Calculated properties

1. Al6Re (Cmcm), Re interstitial (Re_{i}): DFT-PBEsol (remark: not checked against measurements) effective defect formation energy in the stoichiometric compound at 300 °C 2.63 eV